Calculated properties

| Formula | Space group | Functional | Remark | Highest-frequency Γ mode without LO–TO splitting [cm⁻¹] |
|---|---|---|---|---|
| Ag5 Mg1 Sc4 | P4/mmm, No. 123 | DFT-PBEsol | without LO-TO splitting | 233 |
| NbCoGe | F-43m | SevenNet-0 (machine-learned potential) | without LO-TO splitting | 204 |
| C1 Ga1 Hf2 | P63/mmc, No. 194 | PET-OMat-S (machine-learned potential) | without LO-TO splitting | 593 |
| Sr2Sc2O5 | C2/m | SevenNet-0 (machine-learned potential) | without LO-TO splitting | 587 |
| Ga3TeSeS | Cm | rVV10 | without LO-TO splitting | 315 |
| Bi1 Y1 Zr1 | P4/nmm, No. 129 | MACE-MPA-0 (machine-learned potential) | without LO-TO splitting | 175 |
| Hf3 Sc1 Te8 | C2/m, No. 12 | rVV10 | without LO-TO splitting | 211 |
| Sn1 Te2 Zn1 | P63mc, No. 186 | rVV10 | without LO-TO splitting | 187 |
| Cd2 S2 Se3 Zn3 | R3m, No. 160 | PET-OMAD-S (machine-learned potential) | without LO-TO splitting | 321 |
| Ga2 In2 Se5 Te1 | Cm, No. 8 | PET-MAD-S 1.6+D3(BJ) (machine-learned potential) | without LO-TO splitting | 275 |
| Ag5 In4 | P-1, No. 2 | DFT-PBEsol | without LO-TO splitting | 150 |
| Ge2 Ni7 Si1 | I4/mmm, No. 139 | DFT-PBEsol | without LO-TO splitting | 337 |